First-principles data

- MgAg6Ge2O6 in P-31m: r²SCAN magnetic moment 0.0 μB/atom
- Sn3Ag6Ge3Si4P12 in Cm: r2SCAN with the gap of HSE06, with independent particles film's extinction coefficient k at 365 nm 2.45, film's refractive index n at 365 nm 3.97
- NiBi2O6 in Pbcn: r2SCAN+U bulk modulus 136 GPa
- Sn2Bi2TeS4 in P-3m1: HSE06+D3 magnetic moment 0.0 μB/atom
- Ga3ScO3N2 in P6_3/mmc: HSE06 formation energy -1.8 eV/atom
- ordered Nb3Sn0.25Ge0.75(211) surface in Fm-3: r²SCAN surface energy 2.0 J/m2
- CoBe3Se4 in I-42m: r²SCAN largest atomic moment 2.35 μB, magnetisation 0.00 T, lead of parallel spins over the best other order -19 meV per magnetic atom
- ZnGa2SnN4 in I-4, temperature: 300, grain: 20: HSE06 lattice thermal conductivity in its best direction at 300 K by the Boltzmann equation in HSE06 66.67 W/(m K), mean lattice thermal conductivity with one isotope of each element at 300 K by the Boltzmann equation in HSE06 73.91 W/(m K), share of the heat-carrying phonons' scattering that is by four-phonon collisions at 300 K by the Boltzmann equation in HSE06 3.4 %, free path beyond which half of the heat is carried at 300 K by the Boltzmann equation in HSE06 322.6 nm, lattice thermal conductivity along a at 300 K by the Boltzmann equation in HSE06 65.23 W/(m K), lattice thermal conductivity along b at 300 K by the Boltzmann equation in HSE06 65.23 W/(m K)